r2SCAN-D4//ωB97X-D3(BJ) gives the gas-phase dissociative electron attachment e⁻ + n-C3F7OCF=CF2 → CF2CFOCF2CF2⁻ + CF3 (parent molecule: perfluoro(propyl vinyl ether)) (remark: not checked against measurements) a thermochemical onset at 0 K of 1.80 eV.

CCSD(T)//ωB97X-D3(BJ) predicts that the gas-phase dissociative ionization e⁻ + GaH(OtBu) → Ga(OtBu)⁺ + H + 2 e⁻ (remark: not checked against measurements) has a thermochemical onset at 0 K of 9.90 eV.

PBE0-D3(BJ)//ωB97X-D3(BJ) gives the dissociative (e,2e) reaction of gas-phase IrO₂H₂ leading to neutral Ir(O)H₂ and the O⁺ ion (remark: not checked against measurements) a thermochemical onset at 0 K of 18.57 eV.

r2SCAN-D4//ωB97X-D3(BJ) predicts that the gas-phase dissociative electron attachment e⁻ + BI → B + I⁻ (remark: not checked against measurements) has a thermochemical onset at 0 K of 0.47 eV.

ωB97M-V//ωB97X-D3(BJ) predicts that the gas-phase ion-pair formation e⁻ + i-Si4H10 → SiH(SiH3)2⁻ + SiH3⁺ + e⁻ (remark: not checked against measurements) has a thermochemical onset at 0 K of 8.92 eV.

B2GP-PLYP-D3(BJ)//ωB97X-D3(BJ) gives the gas-phase dissociative electron attachment e⁻ + dioxane → C4H7O2⁻ (SMILES [CH]1COCCO1) + H (parent molecule: 1,4-dioxane) (remark: not checked against measurements) a thermochemical onset at 0 K of 3.76 eV.

PBE0-D3(BJ)//ωB97X-D3(BJ) gives the Cl-loss channel forming NbO₂⁻ in DEA to gaseous NbO₂Cl (remark: not checked against measurements) a thermochemical onset at 0 K of 3.00 eV.

r2SCAN-D4//ωB97X-D3(BJ) predicts that the gas-phase dissociative ionization e⁻ + CH2tBu → tBu⁺ + CH2 + 2 e⁻ (parent molecule: neopentyl radical) (remark: not checked against measurements) has a thermochemical onset at 0 K of 10.49 eV.